AuGaTe2 in P3m1 by r2SCAN+rVV10 -> calculated band-gap energy 0.00 eV
Hf2PdIr in Fm-3m, on the lattice of Hf2MnIr by r2SCAN-L -> calculated band-gap energy 0.00 eV
monoclinic MgAlBF<sub>8</sub> in #8 by HSE06+D3(BJ) -> calculated band-gap energy 9.74 eV
trigonal NbW<sub>2</sub>Mo<sub>2</sub>C<sub>5</sub> in #156 by HISS -> calculated band-gap energy 0.00 eV
tetragonal Zr<sub>6</sub>WPt in #139, at p = 1.5 GPa by HSE06 -> calculated band-gap energy 0.00 eV
Cu2CdSiSSe3 in Cm by HSE06 -> calculated band-gap energy 1.69 eV
trigonal Hf<sub>2</sub>SSe<sub>2</sub>Te in #156, uniaxially strained by -0.75% along [11-20] by r2SCAN+D3(BJ) -> calculated band-gap energy 0.00 eV
Na7NbO6 in R3 by PBEsol -> calculated band-gap energy 2.82 eV
cubic Na3Sb in Fm-3m by LDA -> calculated band-gap energy 0.62 eV [lab value: Na3Sb (α, P63/mmc): band gap 1.1 eV]
hexagonal TiAuAl in #187 by r2SCAN+rVV10 -> calculated band-gap energy 0.00 eV
trigonal GeSi<sub>5</sub> in #156, at p = 1.5 GPa by r2SCAN -> calculated band-gap energy 0.71 eV
Rb3TlCl4 in I4/mmm, -1.5% biaxial strain in the (100) plane by HSE06 -> calculated band-gap energy 4.71 eV